Computed values

Sn₇Ir₂Ca in I4/mmm
functional: PET-OMat-S (machine-learned potential)
remark: without LO-TO splitting
highest optical phonon frequency at Γ: 176 cm^-1

Mg₂CdHf in P4/mmm
functional: BEEF-vdW
remark: without LO-TO splitting
highest optical phonon frequency at Γ: 265 cm^-1

InTi₂ in Cmcm
functional: MACE-MPA-0 (machine-learned potential)
remark: without LO-TO splitting
highest optical phonon frequency at Γ: 221 cm^-1

RuNi2Si2 in I4/mmm
functional: SevenNet-0 (machine-learned potential)
remark: without LO-TO splitting
highest optical phonon frequency at Γ: 559 cm^-1

Ni₂Fe₇ in P-3m1
functional: PET-OMat-S (machine-learned potential)
remark: without LO-TO splitting
highest optical phonon frequency at Γ: 265 cm^-1

La₂N₃ in P-3m1
functional: DFT-r2SCAN
remark: without LO-TO splitting
highest optical phonon frequency at Γ: 368 cm^-1

Pb₅AuSc in P4/mmm
functional: DFT-PBEsol
remark: without LO-TO splitting
highest optical phonon frequency at Γ: 112 cm^-1

LaRbAs in Imm2
functional: PET-OMat-S (machine-learned potential)
remark: without LO-TO splitting
highest optical phonon frequency at Γ: 158 cm^-1